{"compound": "bare tetragonal SrTiO3(001), TiO2-ended", "system": "recoil ejection of O from the surface, kick along the outward normal to the O atom, which has 2 O-Sr and 2 O-Ti bonds to the surface and is outermost, 1.21 nm² cell at 0 K, one trajectory after a recoil of 10.23 eV", "method": "r2SCAN molecular dynamics", "ΔPE at 4.9 fs [eV]": 0.63, "ΔPE at 10.1 fs [eV]": 2.36, "ΔPE at 15.01 fs [eV]": 4.15, "ΔPE at 22.09 fs [eV]": 5.68, "ΔPE at 30.63 fs [eV]": 6.53, "ΔPE at 41.09 fs [eV]": 7.26}
{"compound": "β-Si3N4(0001) with OH at 6.0 × 10¹⁴ cm⁻² and NH at 6.0 × 10¹⁴ cm⁻²", "system": "reaction O-H* + WF6 → O-WF5* + HF (first ligand exchange), A_cell = 1.50 nm²", "method": "r2SCAN+rVV10", "remark": "one edge is a state of the slab's back", "post-reaction slab LUMO (vs. vacuum, any volatile product removed) [eV]": -5.26}
{"compound": "amorphous ZrSiO4 network", "system": "one H2O molecule, at one cell's bottleneck, in a ring of 4 Zr, 2 Si and 6 O atoms, centred 2.03 Å from the nearest atom of the undisturbed glass, closest contact H to O 1.63 Å", "method": "rev-vdW-DF2 on r2SCAN+rVV10 geometries", "remark": "not checked against measurements; a learned potential made the glass; for the intact gas, which may also react with the glass; a lower path may be missing", "ETS − E_gas for permeation (TS: highest point of the easiest path through the glass, gas: free-gas reference state) [eV]": 0.97, "diffusion activation energy ED (maximum along the most favourable pathway through the glass, measured from the most stable site) [eV]": 2.12}
{"compound": "the gas-phase dissociative electron attachment e⁻ + Pd(NH2)(acac) → Pd(acac) + NH2⁻", "system": "acac: acetylacetonato", "method": "PBE0-D3(BJ)//ωB97X-D3(BJ)", "remark": "not checked against measurements", "thermodynamic threshold energy at 0 K [eV]": 1.60}
{"compound": "non-crystalline In–Ga–Zn oxide with [In]:[Ga]:[Zn] = 3:2:1", "system": "O atom (bonded to 2 In, 1 Ga and 1 Zn; 3.00 Å from the defect) at interstitial H (charge +1; as a hydroxyl; nearest metals Ga at 2.5 Å, In at 2.6 Å, In at 2.7 Å, In at 2.8 Å and In at 2.8 Å)", "method": "HSE06 on r2SCAN geometries", "remark": "such values missed their lab check; a learned potential made the glass", "C_Q(¹⁷O) [MHz]": 4.00}
{"compound": "a-InGaZnO4, bare surface", "system": "gain peak (mostly the antisymmetric C-H stretch of CH3 bonded to Al) in the infrared difference spectrum (after less before, reacting groups only, field normal to the surface, 20 cm-1 line width) of the step AlMe2* → AlMe* + Me* (earlier: AlMe3 monomer dissociates at its bond to Me), 1.2 nm² per periodic cell", "method": "r2SCAN+rVV10", "remark": "not checked against measurements; one small patch, and a learned potential made the glass; the product may have lower forms", "integrated absorption intensity A gained per cell, as for one IR line of equal height [km/mol]": 2.9}
{"compound": "reaction Mo(CH2CHCH2)Cp(CO)2* + O* → MoCp(CO)2* + CH2CH(CH2)O* on Mo(110) precovered with 4.6 O per nm²", "system": "slab cell with a surface area of 1.75 nm²", "method": "harmonic transition-state theory on RPBE//rev-vdW-DF2", "remark": "only an estimate, as no saddle converged; may be too fast, as any rise to the separated fragments isn't counted", "log10 of the forward rate constant in s⁻¹ at 200 °C, per site at unit coverages": -5.4, "log10 of the forward rate constant in s⁻¹ at 300 °C, per site at unit coverages": -2.0, "log10 of the forward rate constant in s⁻¹ at 400 °C, per site at unit coverages": 0.3}
{"compound": "Si(110), with one H on each top Si atom, then modified (added HCl: 2.4 per nm²)", "system": "recoil ejection of H from the surface, kick along the outward normal to the H atom, which has 1 H-Si bond to the surface and is outermost, 1.25 nm² cell at 0 K", "method": "r2SCAN+rVV10 on r2SCAN geometries", "remark": "the same calculation in r2SCAN missed its lab check on differences between elements' cohesive energies", "frozen-geometry removal energy E_rem of neutral H [eV]": 3.73}
{"compound": "C", "space_group": "Fd-3m", "system": "Na on C's site, charge 0, spin 3/2, about Td symmetry, nucleus: C with 4 C at 1.52 to 1.54 Å, 3.67 Å from the atom with the most spin, mean of 12 alike", "method": "PBEsol on HSE06 geometries", "¹³C isotropic hyperfine parameter a_iso [MHz]": 2.48, "¹³C anisotropic hyperfine parameter b (A∥ = a + 2b) [MHz]": 0.52, "∫(ρ↑ − ρ↓) dV over the atom's Voronoi cell [electrons]": 0.010}
{"compound": "H interstitial in amorphous Ga-Sn-Zn-O (Ga:Sn:Zn = 1:2:4)", "system": "site average", "method": "HSE06", "remark": "a learned potential made the glass; probably too shallow; leaves out levels buried in the valence band, so may be too shallow", "position of the filled H Kohn–Sham state relative to the CBM at charge -1 [eV]": -2.03}
{"compound": "wurtzite ZnO", "space_group": "P63mc", "system": "Bi on Zn's site, charge +2, spin 1/2, about C3v symmetry, nucleus: O with 3 Zn at 2.06 to 2.07 Å and 1 Bi at 2.11 Å, 3.38 Å from the atom with the most spin", "method": "r2SCAN on HSE06 geometries", "remark": "in a test radical the isotropic part was over 25% off the all-electron value", "a_iso(¹⁷O) [MHz]": -59.4, "anisotropic ¹⁷O hyperfine coupling constant b (A∥ = a + 2b) [MHz]": -25.4}
{"compound": "rutile SnO2", "space_group": "P42/mnm, No. 136", "system": "substitutional iridium impurity at the tin site (IrSn), lowest formation energy configuration for each q", "method": "DD-r2SCAN", "remark": "the supercell may bias an open shell's anisotropy; not checked against measurements", "P_min (q = 0), lowest principal value of the elastic dipole tensor Pij (P > 0 for expansion) [eV]": -6.2, "intermediate eigenvalue of the elastic dipole tensor in charge state 0 (positive for lattice expansion) [eV]": -4.8, "largest principal value of the elastic dipole tensor in charge state 0 (positive for lattice expansion) [eV]": -3.5}
{"compound": "corundum (Al2O3)", "system": "germanium–fluorine complex (GeAl–FO), charge +1, spin 1/2, about C1 symmetry, nucleus: Al with 6 O at 1.86 to 1.97 Å, 3.55 Å from the atom with the most spin", "method": "HSE06", "remark": "this charge is never the stable one; the isotropic part lacks core polarization", "²⁷Al isotropic hyperfine coupling constant [MHz]": 7.79, "axial part b of the aluminum-27 hyperfine interaction (A∥ = A_iso + 2b) [MHz]": 0.90}
{"compound": "bare Ge(100) surface with buckled (asymmetric) dimers ordered p(2×2)", "system": "reaction SiCl3* → SiCl2* + Cl* (further dissociation; following Si2Cl6 → SiCl3* + SiCl3*; the grafted Si is bonded to one Ge of the surface; SiCl3 = trichlorosilyl), in-plane supercell area 1.28 nm²", "method": "RPBE//r2SCAN+rVV10", "remark": "not checked against measurements", "energy change of the reaction [eV]": 0.26, "best-site reaction energy to the product, among the sites sampled [eV]": 0.07}
{"compound": "reaction Pt(CH3)2(CO)2* → Pt(CH2)(CH3)(CO)2* + H* on Si-terminated PtSi(011) (axes b < a < c) precovered with 5.7 Cl per nm²", "system": "slab cell with a surface area of 1.58 nm²", "method": "optB88-vdW//rev-vdW-DF2", "remark": "the same calculation in rev-vdW-DF2 missed its lab check on clean surfaces' barriers; the surface itself rearranges", "Ea from the adsorbed reactant [eV]": 1.66, "transition-state level on the energy profile, with the gas-phase reactant as zero [eV]": 1.12}
{"compound": "Si monovacancy near the interface between SiO2 and Si(111)", "system": "0.7 Å into the Si from interface 2, at a site bonded to 1 O + 3 Si", "method": "HISS", "remark": "one site in one model; shallow levels aren't counted", "stable defect charge at EF − EV = 0, with EV that of Si [e]": 1, "most stable charge state for a Fermi level at the Si conduction-band edge [e]": -1}